Relaxed structures from a DFT study of the reaction In(CH3)3(g) → In(CH3)2* + CH3* (dissociative adsorption; In(CH3)2 goes to the P atom and CH3 to the In atom) at two bonded surface atoms (bare In and bare P) on clean InP(111)A-2×2

They can include metastable forms and reference structures, such as a clean host or a free molecule. Learned potentials proposed many of the starting structures, and made any amorphous part.

A slab (C3H18In46P48), relaxed in r2SCAN+rVV10 with the first 33 atoms held:
115
Lattice="14.4172 0 0 7.2086 12.4857 0 0 0 30" pbc="T T F"
H 7.209 0 6
H 3.604 2.081 6
H 10.813 2.081 6
H 14.417 4.162 6
H 3.604 6.243 6
H 10.813 6.243 6
H 7.209 8.324 6
H 10.813 10.405 6
H 18.022 10.405 6
P 0 0 7.43
P 7.209 0 7.43
P 3.604 2.081 7.43
P 10.813 2.081 7.43
P 7.209 4.162 7.43
P 14.417 4.162 7.43
P 3.604 6.243 7.43
P 10.813 6.243 7.43
P 7.209 8.324 7.43
P 14.417 8.324 7.43
P 10.813 10.405 7.43
P 18.022 10.405 7.43
In 2.403 0 8.28
In 9.611 0 8.28
In 6.007 2.081 8.28
In 13.216 2.081 8.28
In 2.403 4.162 8.28
In 9.611 4.162 8.28
In 6.007 6.243 8.28
In 13.216 6.243 8.28
In 9.611 8.324 8.28
In 16.82 8.324 8.28
In 6.007 10.405 8.28
In 13.216 10.405 8.28
P 2.458 0.001 10.834
P 9.612 0 10.798
P 5.971 2.031 10.831
P 13.187 2.133 10.836
P 9.672 4.163 10.835
P 16.819 4.164 10.799
P 13.186 6.192 10.837
P 5.981 6.292 10.835
P 9.614 8.324 10.799
P 16.878 8.322 10.835
P 5.981 10.35 10.833
P 13.187 10.453 10.834
In 1.19 2.064 11.633
In 8.393 2.103 11.615
In 4.827 4.164 11.633
In 8.402 6.224 11.633
In 15.607 6.262 11.636
In 12.038 8.323 11.636
In 8.401 10.423 11.633
In 15.608 10.384 11.63
In 19.25 12.481 11.62
In 12.016 4.163 11.823
In 4.806 8.321 11.813
In 12.011 12.483 11.81
P 1.209 2.096 14.189
P 8.392 2.072 14.169
P 4.794 4.164 14.188
P 15.622 6.23 14.192
P 8.423 6.256 14.189
P 12.004 8.32 14.191
P 8.419 10.393 14.188
P 15.626 10.414 14.185
P 19.222 12.471 14.175
P 4.806 8.32 14.337
P 12.006 12.483 14.332
P 12.014 4.161 14.354
In 0.01 0.002 15.006
In 7.209 4.171 15.007
In 14.419 8.324 15.01
In 10.775 2.029 15.054
In 3.586 2.119 15.135
In 17.998 6.205 15.139
In 7.252 8.324 15.134
In 10.794 10.363 15.14
In 18.002 10.438 15.13
In 14.45 12.483 15.123
In 14.464 4.16 15.154
In 10.792 6.283 15.156
P 10.698 1.87 17.637
P 7.207 4.169 17.6
P 14.426 8.331 17.612
P 7.227 12.482 17.6
P 7.523 0.014 17.698
P 3.461 2.347 17.72
P 14.739 4.18 17.733
P 17.876 5.994 17.725
P 10.675 6.527 17.732
P 7.52 8.326 17.718
P 10.68 10.15 17.726
P 17.887 10.674 17.712
In 2.601 0.003 17.797
In 5.923 1.93 17.791
In 13.132 6.091 17.808
In 5.921 6.407 17.798
In 17.007 8.335 17.799
In 5.93 10.249 17.794
In 13.144 10.571 17.798
In 13.172 2.234 17.854
In 9.779 4.196 17.879
H 16.546 11.723 20.279
H 13.082 0.805 20.407
In 10.427 1.743 20.425
H 8.599 3.965 20.442
H 13.125 2.589 20.507
H 10.257 4.622 20.524
C 12.594 1.685 20.832
C 9.615 3.779 20.8
C 9.181 0.057 20.979
H 8.126 0.33 20.969
H 12.74 1.635 21.915
H 9.556 3.811 21.894
H 16.66 12.211 21.984

A slab (C3H18In46P48), relaxed in r2SCAN+rVV10 with the first 33 atoms held:
115
Lattice="14.4172 0 0 7.2086 12.4857 0 0 0 30" pbc="T T F"
H 7.209 0 6
H 3.604 2.081 6
H 10.813 2.081 6
H 14.417 4.162 6
H 3.604 6.243 6
H 10.813 6.243 6
H 7.209 8.324 6
H 10.813 10.405 6
H 18.022 10.405 6
P 0 0 7.43
P 7.209 0 7.43
P 3.604 2.081 7.43
P 10.813 2.081 7.43
P 7.209 4.162 7.43
P 14.417 4.162 7.43
P 3.604 6.243 7.43
P 10.813 6.243 7.43
P 7.209 8.324 7.43
P 14.417 8.324 7.43
P 10.813 10.405 7.43
P 18.022 10.405 7.43
In 2.403 0 8.28
In 9.611 0 8.28
In 6.007 2.081 8.28
In 13.216 2.081 8.28
In 2.403 4.162 8.28
In 9.611 4.162 8.28
In 6.007 6.243 8.28
In 13.216 6.243 8.28
In 9.611 8.324 8.28
In 16.82 8.324 8.28
In 6.007 10.405 8.28
In 13.216 10.405 8.28
P 2.457 0 10.834
P 9.614 0.001 10.798
P 5.973 2.031 10.832
P 13.19 2.132 10.837
P 2.405 4.162 10.801
P 9.672 4.165 10.836
P 13.188 6.191 10.837
P 5.98 6.29 10.834
P 9.614 8.324 10.8
P 16.881 8.32 10.832
P 5.981 10.349 10.833
P 13.188 10.456 10.831
In 1.193 2.063 11.638
In 8.394 2.104 11.616
In 4.829 4.162 11.638
In 8.4 6.225 11.635
In 15.608 6.261 11.634
In 12.04 8.325 11.628
In 8.4 10.423 11.634
In 15.611 10.382 11.621
In 19.251 12.482 11.623
In 4.801 -0.001 11.809
In 12.015 4.16 11.821
In 4.807 8.32 11.814
P 1.22 2.095 14.196
P 8.387 2.071 14.171
P 4.801 4.164 14.195
P 15.625 6.23 14.191
P 8.42 6.261 14.191
P 12.009 8.328 14.182
P 8.415 10.394 14.191
P 15.629 10.409 14.173
P 19.224 12.471 14.18
P 4.808 8.318 14.337
P 12.003 12.484 14.33
P 12.011 4.155 14.353
In 0.012 0.005 15.012
In 7.215 4.174 15.021
In 14.421 8.324 15.006
In 10.766 2.021 15.061
In 14.465 4.16 15.144
In 3.584 6.204 15.143
In 10.796 6.29 15.134
In 7.249 8.328 15.146
In 10.791 10.365 15.138
In 18 10.434 15.128
In 14.448 12.471 15.109
In 3.598 2.121 15.151
P 0.016 0.008 17.613
P 7.226 4.176 17.621
P 14.428 8.331 17.608
P 10.683 1.88 17.655
P 3.49 2.347 17.736
P 14.733 4.181 17.729
P 17.877 5.996 17.728
P 10.68 6.555 17.707
P 7.509 8.34 17.73
P 10.674 10.153 17.723
P 17.871 10.682 17.705
P 14.744 12.475 17.674
In 2.605 0.012 17.805
In 5.957 1.92 17.829
In 13.162 2.246 17.807
In 9.809 4.225 17.828
In 13.132 6.098 17.81
In 5.924 6.409 17.808
In 17.009 8.338 17.794
In 20.332 10.265 17.819
In 13.138 10.567 17.785
H 12.544 0.127 20.301
H 7.634 2.417 20.262
H 12.052 3.941 20.308
In 10.29 1.724 20.47
H 7.718 0.669 20.599
H 10.417 4.573 20.563
H 18.355 11.606 20.715
C 8.14 1.643 20.844
C 11.102 3.758 20.819
C 11.641 0.071 20.913
H 7.965 1.853 21.903
H 11.287 3.845 21.894
H 11.938 0.106 21.963
